Computed values

According to HSE06, a Ge vacancy near the SiO<sub>2</sub>/strained Si<sub>0.75</sub>Ge<sub>0.25</sub>(110) interface (in-plane lattice parameter of Si) (Si<sub>0.75</sub>Ge<sub>0.25</sub> side of interface 2, depth 4.6 Å, 4 Si first neighbours) (remark: one site in one model; one charge is only metastable; a nearby site is lower; a lower state of another sort isn't counted; includes a wider rearrangement of the stack; the carrier is trapped on other atoms nearby; its rebonding leaves an atom further out short of a bond; this method missed its lab check) has a transition level above valence band of Si0.75Ge0.25 (0/-1) of 1.81 eV, a transition level below conduction band of Si0.75Ge0.25 (0/-1) of -0.92 eV, a transition level above valence band of amorphous SiO2 (0/-1) of 5.67 eV, a transition level below conduction band of amorphous SiO2 (0/-1) of 1.80 eV, a transition level above valence band of Si0.75Ge0.25 (-1/-2) of -1.13 eV and a transition level below conduction band of Si0.75Ge0.25 (-1/-2) of 2.03 eV.
At the TASK level, S on Si's site near the interface of pseudomorphic Si0.75Ge0.25 on Si(001) (2.1 Å into the Si from interface 1, at a site bonded to 4 Si) (remark: one site in one model; the same calculation in HSE06 missed its lab check) shows a transition level above valence band of Si0.75Ge0.25 (+2/+1) of 0.01 eV and a transition level above valence band of Si0.75Ge0.25 (+1/0) of 0.61 eV.